amorphous SiO2 with 4.1 OH per nm², tetrakis(dimethylamido)hafnium adsorbed on a full inhibitor layer of 2,2,6,6-tetramethyl-3,5-heptanedione (enol) (bound by Hthd + OH* → C11H19O2* + H2O; 1.4 per nm²), less one molecule per cell,, 1.45 nm² cell, gas at 10 Pa
functional: transition-state theory on ωB97M-V//r2SCAN+rVV10
remark: not checked against measurements; one patch of a glass that a learned potential made; the slab has a lower form; with estimated vibrations
log10 of the equilibrium fractional coverage by the intact molecule at 250 °C, ignoring reactions: -6.7